First-principles data

1. Y3AsS6 in Cmc2_1: r2SCAN number of electrons in occupied 4d states per Y atom 1.7, number of electrons in occupied 4s states per As atom 1.8, occupied As 4s band centre relative to the VBM -10.41 eV, number of electrons in occupied 4p states per As atom 2.6, number of electrons in occupied 3p states per S atom 4.7, occupied S 3p band centre relative to the VBM -2.36 eV
2. InZnRh in P-62m: r2SCAN number of electrons in occupied 4d states per Rh atom 8.7, normalized first moment of the occupied Rh 4d projected density of states about EF -2.33 eV, number of electrons in occupied 3d states per Zn atom 10, normalized first moment of the occupied Zn 3d projected density of states about EF -7.37 eV, number of electrons in occupied 5s states per In atom 1.2, normalized first moment of the occupied In 5s projected density of states about EF -6.11 eV
3. NbCoGa5 in P4/mmm: r2SCAN V/N 15.2 Å³ per atom
4. Ir2SrAs2 in I4/mmm: r2SCAN rigidity modulus 50.8 GPa, E-modulus 135 GPa, Poisson ratio 0.33, mass per unit volume 10.7 g/cc, incompressibility K 131 GPa, A^U 0.23